Computed values

Q: What does PBE0-D3(BJ)//ωB97X-D3(BJ) give for the gas-phase ligand exchange InHF2 + SiH4 → InH2F + SiH3F (remark: not checked against measurements)?
A: The enthalpy change of the reaction at 298 K is -66.6 kJ mol⁻¹.

Task: estimate the LC-ωPBE-D3(BJ)/SMD//B3LYP-D4 result for the aqueous cleavage of the Si-C bond of SiF3-CH2Cl (a cluster model of a low-k film, as made or after a plasma) by water (3 further explicit waters, in pure water, associative path) (remark: this method missed its lab check).
Answer: ΔG(INT1, adduct) at 25 °C relative to separated reactants 11.6 kJ mol⁻¹, ΔG(IM2) relative to isolated reactants (adduct, T = 25 °C) 14.6 kJ mol⁻¹, Gibbs free energy of TS3 relative to separated reactants, Si-C cleavage with H transfer, at 25 °C 138.6 kJ mol⁻¹ and G(product complex) − G(separated reactants) at 25 °C -86.1 kJ mol⁻¹

Task: estimate the HSE06 on r²SCAN geometries result for an In atom (bonded to 5 O; to 6 O without the defect; 2.58 Å from the defect) at an O vacancy with two H 2.1 and 4.1 Å away (charge +2; as one H on metal and a hydroxyl; the missing O was bonded to 1 In and 2 Ga; the metals nearest to the vacant site are Ga at 2.4 Å, In at 2.5 Å, Ga at 2.6 Å, In at 3.2 Å and In at 3.3 Å) in amorphous In-Ga-Zn oxide (In:Ga:Zn = 3:2:1) (remark: such values missed their lab check, which had only other elements; a learned potential made the glass).
Answer: ¹¹⁵In quadrupolar coupling constant C_Q -163 MHz

Q: What does r²SCAN-D4//rev-vdW-DF2 give for solid C8H20O2Si (SMILES CC(C)(C)[Si](O)(O)C(C)(C)C) (molecular crystal, space group C2/c, 8 formula units per primitive cell) (remark: the same calculation in rev-vdW-DF2 missed its lab check on differences between like compounds)?
A: The electronic sublimation energy (no vibrational corrections) is 108.5 kJ mol⁻¹, the subl. enthalpy (298 K, ΔE_static − 2RT approximation) is 103.6 kJ mol⁻¹ and the D4 London dispersion contribution to the sublimation energy (no vibrations) is 46.7 kJ mol⁻¹.

Q: What does r²SCAN give for an O atom (bonded to 2 In and 1 Ga; 2.56 Å from the defect) at an O vacancy with one H 3.4 Å away (charge -1; as H on metal; the missing O was bonded to 3 In and 1 Ga; the metals nearest to the vacant site are In at 1.5 Å, In at 2.0 Å, Ga at 2.2 Å, In at 3.3 Å and Ga at 3.6 Å) in amorphous In-Ga-O with In:Ga = 1:1 (remark: such values missed their lab check; a learned potential made the glass; metals trap two of the electrons, and in HSE06 such forms are almost never as stable as charge +1)?
A: The electric quadrupole coupling constant C_Q of the O-17 nucleus is -2.89 MHz and the electric field gradient asymmetry parameter is 0.68.

Q: What does optB88-vdW//rev-vdW-DF2 give for the elementary step RuCl2(CO)3* → RuCl(CO)3* + Cl* on RuSi(110) (CsCl structure, Ru/Si termination) precovered with 5.1 Cl nm⁻² (0.97 nm² cell) (remark: the same calculation in rev-vdW-DF2 missed its lab check on clean surfaces' barriers; the surface itself rearranges; the layer rearranges into a higher form than its reference, and a lower one may exist)?
A: The transition-state energy relative to the gas-phase reactant is -1.95 eV and the TS energy shift, covered minus clean surface, gas-referenced is 0.87 eV.

Task: estimate the HSE result for antisite In on the P sublattice (InP) in InP (indium(III) phosphide) (charge +2, spin 1, about C3v symmetry, nucleus: P with 4 In at 2.54 to 2.59 Å, 3.99 Å from the atom with the most spin, mean of 3 alike) (remark: the ground state is unsure).
Answer: site spin magnetisation (Voronoi-cell integration) 0.045 electrons, PAW-sphere s spin population of the atom 0.002 electrons, l = 1 component of the spin population in the atom's PAW sphere 0.023 electrons and d-projected spin magnetization within the atom's PAW sphere 0.001 electrons

Task: estimate the RPBE on rescaled rev-vdW-DF2 geometries result for a single Rh_Ru defect in the first atomic layer of Al/Ru-terminated RuAl(110) (remark: the same calculation in rev-vdW-DF2 missed its lab check on pure metals).
Answer: Rh_Ru defect formation energy with chemical potentials from solid Rh and solid Ru -1.11 eV and E_seg (vs. equivalent site 4.2 Å deep, negative when this site is preferred) -0.13 eV

Q: What does r²SCAN+rVV10 give for the reaction N-H* + Ti(NMe2)4 → N-Ti(NMe2)3* + HNMe2 (first ligand exchange) on (10-10) surface of AlN with one NH2 group on each outermost aluminum atom and one hydrogen atom on each outermost nitrogen atom (0.93 nm² cell) (remark: other bonds change too)?
A: The ε_HOMO of the product slab relative to the vacuum level after removal of any volatile product is -3.88 eV, the vacuum-referenced LUMO level of the slab after the step and desorption of any gaseous product is -2.01 eV and the Δμ_⊥ per cell after the step vs. the surface before it (positive outward, any gas product removed) is 0.71 e Å.

Task: estimate the DD-PBE0 on HSE06 geometries result for Hf on Al's site next to a vacancy of Al in theta-Al2O3 (space group C2/m) (charge -1, spin 1/2, on the Al site with 4 O at a mean 1.77 Å and the Al site with 6 O at a mean 1.93 Å, about Cs symmetry, nucleus: Al with 4 O at 1.75 to 1.80 Å, 3.13 Å from the atom with the most spin, mean of 2 alike).
Answer: ²⁷Al quadrupolar coupling constant 5.68 MHz and site spin magnetisation (Voronoi-cell integration) -0.001 electrons

Q: What does GGA-PBEsol give for a single zinc adatom at a close-packed step of Nb(110)?
A: The energy at the lower step edge relative to the terrace is -0.634 eV.

Task: estimate the HSE06//r²SCAN+rVV10 result for H-capped 4H-SiC(0001) with 9.2 H per nm² swapped for I (one H on every top Si before exchange) (0.98 nm² cell) (remark: a rebuilt layer, which a real surface needn't reach; on the hexagonally stacked one of this polytype's two terraces; r2SCAN+rVV10 missed its lab check on level shifts).
Answer: valence band edge of the top half of the slab, referenced to the vacuum level -5.90 eV and local LUMO energy in the slab's upper half (vacuum level as zero) -4.62 eV

Q: What does r²SCAN ΔSCF on r²SCAN+rVV10 geometries give for a surface Ga atom (bonded to 3 As, and to As of the adsorbate; 0.5 Å below the adsorbate-free surface's top heavy atom) beside intact adsorbed AsH3 on clean GaAs(110) surface (coverage 0.74 per nm²) (remark: its lab check passed, but had no case like this)?
A: The ΔBE(Ga 2p3/2) vs. the substrate peak is 0.17 eV, the Ga 2p3/2 BE shift from the substrate line (initial-state part only) is -0.04 eV and the final-state component of the Ga 2p3/2 CLS (referenced to the substrate line) is 0.21 eV.

Q: What does PBE0-D3(BJ)/SMD//B3LYP-D4 with no outer waters give for the reaction [As(C3H2O4)(OH)4]⁻(aq) + C3H4O4(aq) ⇌ [As(C3H3O4)2(OH)4]⁻(aq) (ligand, in any protonation state: malonate) (remark: not checked against measurements, and ωB97M-V/SMD's mean absolute error on binding constants is 9.3 log units)?
A: The log K value for the reaction at 25 °C is -4.0.

Task: estimate the LAK ΔSCF on r²SCAN geometries result for a Ga atom (neighbours O at 1.81, 1.82, 1.86 and 1.89 Å; nearest metal Zn at 2.92 Å; 2.44 Å from the defect) at interstitial H (charge +1; as a hydroxyl; nearest metals Ga at 2.4 Å, In at 2.7 Å, Ga at 3.0 Å, Zn at 3.1 Å and Ga at 3.4 Å) in In-Ga-Zn oxide (amorphous, 1:4:1 metal atomic ratio) (remark: not checked against measurements; a learned potential made the glass; without the cell's charged background, about 0.2 eV higher per unit of positive charge).
Answer: Ga 2p core-level shift (CLS) from the mean Ga binding energy in the pristine film 0.09 eV

Task: estimate the PBEsol ΔSCF on r²SCAN geometries result for Ga on Ge's site next to interstitial O in diamond-cubic Ge (space group Fd-3m) (at the measured lattice, charge -1, atom: O with 2 Ge at 1.79 to 1.81 Å, part of the defect) (remark: such values missed their lab check; one k-point can split like atoms by about 0.3 eV).
Answer: O 1s BE shift referenced to the O_i defect with charge 0 -0.28 eV

Q: What does r²SCAN give for Cu on Al's site at the Sb core of the 30° Shockley partial in AlSb (space group F-43m) (Burgers vector 1/6⟨112⟩, line along ⟨110⟩, glide plane (111), core structure: glide set, with its core atoms paired along the line, one defect per 17.5 Å of line) (remark: this method missed its lab check in Si)?
A: The defect–dislocation interaction energy at defect charge q = 0, with attraction counted as positive is 0.80 eV.

Task: estimate the PBEsol on HSE06 geometries result for an Y–vacancy defect pair (YZr–VO) in zircon-type ZrSiO4 (charge 0, spin 1/2, about Cs symmetry) (remark: this charge is never the stable one).
Answer: total oxygen spin population 0.34 electrons, total silicon spin population 0.51 electrons, total yttrium spin population 0.07 electrons and total zirconium spin population 0.08 electrons

Task: estimate the LAK on r²SCAN geometries result for InAlP2 (P-4m2) with Si on 3.12% of the P sites (6.8×10²⁰ cm⁻³) (ordered alloy, periodic array of neutral dopants, at the undoped r2SCAN lattice, no spin-orbit coupling) (remark: not checked against measurements; one dopant per cell can't show mixed charge states).
Answer: number of delocalized host-band carriers per dopant atom 0.00

Task: estimate the HSE06+D3(BJ) result for H_i near the a-HfO2/1L-WS2 interface (0.4 Å into the monolayer WS2 from interface 2, bonded to 1 O at charge +1, bonded to 1 Hf at charge -1) (remark: one site in one model; a metastable level; this method missed its lab check; includes rebonding).
Answer: ΔQ = (Σ m_i ΔR_i²)^½ between charge states 0 and -1 5.4 amu^½ Å

Task: estimate the HSE06-D3(BJ)//r²SCAN+rVV10 result for the etch step (*O)3Si(NH2) + HF(g) + H2O(g) → (*O)2SiF(NH2) + *OH + H2O(g) (HF breaking the Si-O back bond, with H2O as the proton's relay) on α-cristobalite SiO2(101) with 4.9 NH2 per nm² (1.63 nm² cell) (remark: r2SCAN+rVV10 missed its lab check on barriers; a lower path may exist; the surface is metastable, as it has a lower form).
Answer: activation barrier relative to the adsorbed reactants 1.61 eV, TS energy relative to isolated reactants 0.33 eV and activation energy of the reverse reaction starting from the adsorbed products 0.43 eV

Task: estimate the r²SCAN result for an O atom (bonded to 2 In and 1 Zn; 3.34 Å from the defect) at an O vacancy holding one H (charge +1; as H on metal; the missing O was bonded to 3 In and 1 Zn; nearest metals In at 2.1 Å, In at 2.2 Å, In at 2.5 Å, Zn at 2.7 Å and In at 3.6 Å) in amorphous In-Zn oxide (In:Zn = 2:1) (remark: not checked against measurements; a learned potential made the glass; includes a lasting rearrangement of the glass; without the cell's charged background, about 0.2 eV higher per unit of positive charge; with the core hole its sign may differ).
Answer: initial-state O 1s core-level shift (CLS) from the mean O binding energy in the defect-free film -0.15 eV and initial-state O 1s core-level shift (CLS) from the same atom's binding energy in the pristine structure 0.14 eV

Q: What does BEEF-vdW on rev-vdW-DF2 geometries give for an ordered monolayer of the aminosilane C12H29NSi (O-H* + R-SiMe2(NMe2) → O-SiMe2R* + HNMe2, R = octyl) on Si(111), with one OH on each top Si atom (2.23 molecules per nm², 2 per cell) (remark: this kind of calculation missed its lab check; such changes were mostly too negative)?
A: The ΔWF upon coating (vacuum-level offset, band bending not included) is -0.11 eV.

Q: What does rev-vdW-DF2 give for an ordered monolayer of the phosphonic acid C8H19O3P (R-PO(OH)2 → RPO3H* + H*, R = octyl, H* on a surface anion) on pristine RuO2(110) (2.55 molecules per nm², 1 per cell) (remark: this kind of calculation missed its lab check; r2SCAN+rVV10's magnetism here may be an artefact; such changes were mostly too negative; without spin, though the layer may be magnetic)?
A: The overlayer-induced change in work function ΔW is -0.73 eV.